Calculated properties

Task: estimate the HSE result for the (B_Si + P_Si) complex in 3C-carborundum in #216.
Answer: μ_spin(q = 0) 0 μB

Q: What does r2SCAN with HSE06 band edges give for F_O in orthorhombic Y₂Mo₃O₁₂ (yttrium molybdate) in #32 (4c position, (x, y, z) = (0.18, 0.37, 0.64), growth chemical potentials minimizing the defect's E_form)?
A: The formation energy ΔE_f with the Fermi level at the center of the bandgap is 0.45 eV.

Q: What does r²SCAN give for the random-alloy phase of SrₓCa₁₋ₓTa₂O₆ (x = 0.75) in #62?
A: The ΔH_f is -3.29 eV/atom.

Task: estimate the r²SCAN result for the (0 0 1) surface plane of tetragonal CaGaN in #129 (outermost layer Ca, subsurface N).
Answer: vacuum work function 1.94 eV

Q: What does HSE give for the (As_Si + Niᵢ) complex in diamond cubic elemental silicon (remark: As_Si–Ni_i(0) is lower with its parts further apart)?
A: The complex binding energy for Fermi energy at the conduction band edge (positive if bound) is -0.08 eV and the complex binding energy for neutral defects (positive if bound) is -0.08 eV.

Task: estimate the r²SCAN result for the (1 1 0) surface plane of orthorhombic BeGeAsP in #24 (outermost layer P, subsurface BeGe, from the bulk band edges).
Answer: ionization potential 5.33 eV

Q: What does r2SCAN with HSE06 band edges give for V_Sb in cubic Y₃Cu₃Sb₄ in #220 (in the growth limit that most favours this defect)?
A: The formation energy at the VBM for charge state +2 is 2.64 eV, the formation energy at the VBM for charge state +1 is 2.58 eV, the formation energy at the VBM for charge state 0 is 2.67 eV, the formation energy at the VBM for charge state -1 is 2.94 eV, the formation energy at the VBM for charge state -2 is 3.90 eV and the formation energy at the VBM for charge state -3 is 5.03 eV.

Task: estimate the r²SCAN result for the (1 0 0) surface plane of monoclinic SmTiO₃Cl in #12 (outermost layer O, subsurface TiCl).
Answer: outward displacement of the outermost O atoms relative to the slab centre 0.11 Å

Task: estimate the DD-RSH-CAM result for Li_Ca in orthorhombic calcium zirconium trioxide in #62.
Answer: emission FWHM at 300 K for electron capture in charge state 0 0.77 eV

Q: What does r²SCAN give for a dilute S solute in Mo in Im-3m (remark: it replaces Mo)?
A: The dissolution energy from the elemental solute is 1.24 eV, the solution energy at the solubility limit is 2.70 eV, the misfit volume ΔV is -3.9 Å³ per solute atom and the E_bind of the solute with its most strongly bound neighboring vacancy is 0.80 eV.

Task: estimate the HSE result for Zn_Cu in orthorhombic Cu₂ZnSiS₄ (CZSiS) in #31 (remark: further charges may be stable).
Answer: trap level E_t − E_v (−/+) 2.48 eV and trap depth E_c − E_t (−/+) 0.19 eV

Q: What does r²SCAN give for the (1 1 -1) surface plane of monoclinic ordered ZnSiAs₁.₅P₀.₅ in #5 (outermost layer ZnSiAsP, subsurface SiAs, from the bulk band edges)?
A: The ionization potential is 5.31 eV.

Task: estimate the r²SCAN result for the (1 0 0) surface plane of tetragonal LaOs₄B₄ in #86 (outermost layer B, subsurface B and Os).
Answer: vacuum work function 5.01 eV

Task: estimate the r²SCAN result for As_N in wurtzite aluminium nitride (remark: As_N can rearrange into a lower defect).
Answer: trap level E_t − E_v (2+/3+) -0.38 eV, trap level E_t − E_v (+/2+) 0.15 eV and trap level E_t − E_v (0/+) 0.76 eV

Task: estimate the r²SCAN result for the (0 0 1) surface plane of triclinic PrMoO₄Br in #2 (outermost layer Br, subsurface O, from the bulk band edges) (remark: 4f levels left out).
Answer: electron affinity 5.24 eV

Q: What does r²SCAN give for the (11-22) surface of Zr5Pb3S in P63/mcm (ending in Pb over 2 Zr)?
A: The mean in-plane tensile surface stress is 1.6 N/m.

Q: What does r²SCAN give for the (1 0 3) surface plane of tetragonal SrPd₂Ge₂ in #139 (outermost layer Pd, subsurface Ge)?
A: The vacuum work function is 3.63 eV.

Q: What does HSE give for the (1 1 0) surface plane of verbeekite (palladium diselenide) (outermost layer half a layer of Pd, subsurface Se, from the bulk band edges)?
A: The ionization potential is 5.59 eV.

Q: What does r2SCAN with HSE06 band edges give for Hᵢ in γ-tellurium(IV) oxide in #19?
A: The trap level E_t − E_v (−/+) is 3.19 eV and the trap depth E_c − E_t (−/+) is 1.05 eV.

Task: estimate the r2SCAN with HSE06 band edges result for F on S's site in Cu2ZnGeSe2S2 in Pmn21 (site 2a at 0 0.34 0.11).
Answer: trap level E_t − E_v (−/+) 0.73 eV and trap depth E_c − E_t (−/+) 0.72 eV

Task: estimate the r2SCAN+rVV10 result for electron self-trapping in cubic ordered Mg₀.₇₅Zn₀.₂₅Te in #215 (remark: no self-trapped carrier was found).
Answer: trapping energy E_trap 0.00 eV

Q: What does r2SCAN+rVV10 with HSE06 band edges give for Pᵢ in cubic ordered In₀.₈₇₅Al₀.₁₂₅P in #216?
A: The trap level E_t − E_v (2+/3+) is 0.12 eV, the trap depth E_c − E_t (2+/3+) is 1.57 eV, the trap level E_t − E_v (+/2+) is 0.24 eV, the trap depth E_c − E_t (+/2+) is 1.46 eV, the trap level E_t − E_v (0/+) is 0.34 eV and the trap depth E_c − E_t (0/+) is 1.36 eV.

Q: What does r2SCAN with HSE06 band edges give for V_Ge in zincblende Ge₀.₅Si₀.₅ in #216 (in the growth limit that most favours this defect)?
A: The formation energy at the VBM for charge state +2 is 4.08 eV, the formation energy at the VBM for charge state -1 is 3.73 eV, the formation energy at the VBM for charge state -2 is 4.32 eV, the formation energy at the VBM for charge state -3 is 5.49 eV and the formation energy at the VBM for charge state -4 is 7.04 eV.

Task: estimate the r2SCAN with HSE06 band edges result for Sbᵢ in trigonal BaSb₂O₆ (barium metaantimonate) in #162 (in the growth limit that most favours this defect) (remark: further charges may be stable).
Answer: formation energy ΔE_f with the Fermi level at the center of the bandgap 1.47 eV